Computed values

Crystal	Space group	Theory	Theoretical bandgap energy [eV]
GeSi₂O₆	No. 19	G0W0 with spin-orbit coupling	8.32